formula, space group, theory, result, observed
α-quartz SiO2, P3221, DD-RSH-CAM, "calculated smallest vertical gap relative to the band gap Eg, both from DD-RSH-CAM 0.30 eV", -
tetragonal RhSbS4, "I4_1md, #109", r²SCAN, mean atomic volume 20.3 Å^3/atom, -
monoclinic Li5Co3O8, "C2/m, #12", r2SCAN+U, mean atomic volume 7.9 Å^3/atom, -
hexagonal Sr4OI6, "P6_3mc, #186", r2SCAN+rVV10, calculated E_gap 4.39 eV, -
tetragonal Rb2FeF7, "I4/mmm, #139", r2SCAN+U, mass per unit volume 3.72 g/cm^3; signed distance to the hull of all other phases (positive above) 62 meV per atom, -
rhombohedral KV(SO4)2, "R-3, #148", r²SCAN, mass per unit volume 2.97 g/cm^3; signed distance to the hull of all other phases (positive above) -49 meV per atom; cohesive energy of the solid 4.76 eV per atom, -
L12 Ni3Si, -, r²SCAN, mass per unit volume 8.15 g/cm^3; signed distance to the hull of all other phases (positive above) -19 meV per atom; cohesive energy of the solid 5.09 eV per atom; density of states at the Fermi energy 0.51 per eV per atom, "density = 7.87 g/cm³ (cubic, calculated from X-ray lattice constants)"
tetragonal LiInSiTe4, "I-4, #82", r²SCAN, mean atomic volume 34.3 Å^3/atom, -